Simulation summary

Task: estimate the r2SCAN+SOC result for V_Ir× (site 1 of 3) in tetragonal Ca2Ir4Ga3Sn in P-4m2 (30-atom host supercell, chemical potentials taken from the elemental phases) (remark: doubtful: it includes the strain energy of another functional's geometry).
Answer: formation energy 1.09 eV